Computed values

Ru₂PtNiAl₄ (space group Pm); DFT-PBE; formation energy -0.43 eV/atom
CdHgSe₂ (space group P4̄m2), ε_biax = +1% in the (001) plane; DFT (r2SCAN); volume 29.5 Å³/atom